According to optPBE-vdW, ZrTa$_{2}$C (zirconium tantalum carbide) [Cmmm] (biaxial ε$_{∥}$ = -1%, (001) plane) (remark: without LO-TO splitting) has a highest zone-center phonon frequency of 718 cm⁻¹. According to HISS, Co$_{3}$Si (cobalt silicide) [P6$_{3}$/mmc] ([0001] axis strained uniaxially by -2.4%) (remark: without LO-TO splitting) has a highest zone-center phonon frequency of 405 cm⁻¹.